First-principles data

Crystal  Space group  System  Theory  Calculated band gap [eV]  experiment
(001) ordered Hf₀.₅Ti₀.₅O₂ surface  #13  10.2 Å thick  RPBE  2.3  Hf0.5Ti0.5O2 (orthorhombic, Pbcn): optical gap 3.42 eV (film, annealed, indirect allowed transition, XPS Hf:Ti 0.38:0.62, optical absorption)
(010) titanium(IV) oxide surface  #62  5.7 Å thick  DFT (PBE)  3.4  bulk TiO2 (anatase, I41/amd): band gap 3.2 eV (bulk)
Al₂InGa₃As₂N₄  #1  -  HSE06@PBE  2.1  -
GaVS4  Cmcm  (110) surface, 5.6 Å film  DFT (PBE)  0.9  -
MgZn₂As₂P₄  #111  -  DFT-LDA  0.0  -
(100) BCT-zinc monoxide surface  -  8.3 Å thick  PBEsol+D3(BJ)  1.4  ZnO (phase not stated): band gap 3.4 eV (intrinsic, undoped)
lanthanum aluminum oxide  #74  -  PBE0  6.0  LaAlO3 (perovskite): band gap 5.6 eV (d-state bandgap)
AlCl3  C2/m  -  TPSS  5.4  -
indium gallium aluminum sulfide InGaAl₂S₆  #8  (010) face, 7.4 Å thick  DFT (PBE)  0.7  -
(0001) intermetallic Ru₃Ga surface  #194  4.4 Å thick  DFT (PBE)  0.0  -
calcium lead titanium oxide Ca₂PbTiO₆  #87  -  HSE06 hybrid DFT  3.0  -
AlBNP  P3m1  (11-20) surface, 11.1 Å film  HSE06@PBE  2.3  -
GaInO3  R3c  -  GW (G0W0@PBE)  3.2  GaInO3 (β-Ga2O3 type, C2/m): band gap 3.3 eV (approximate)
(112̄0) ordered ZnSe₀.₄Te₀.₆ surface  #160  4.2 Å thick  DFT (PBE)  2.4  -
Na2S  Pnma  (001) surface, 4.2 Å film  HSE06@PBE  2.5  -
MgZnSe2  P3m1  -  HSE06@PBE  2.6  -